Simulation summary

r2SCAN+rVV10 run on bare W(110), methoxo(methyl)bis(methylcyclopentadienyl)hafnium adsorbed on a full inhibitor layer of bis(dimethylamino)dimethylsilane (bound by SiMe2(NMe2)2 → SiC4H12N* + C2H6N*; 1.3 per nm²), less one molecule per cell,, 1.48 nm² cell finished: shortest distance from the molecule's C to the surface's W = 2.28 Å, shortest distance from the molecule's O to the surface's W = 2.13 Å, shortest distance from the molecule's Hf to the surface's W = 2.85 Å, height of the precursor's Hf above the undisturbed layer's top heavy atom = -0.9 Å, net Bader charge of the adsorbed molecule = -1.08 e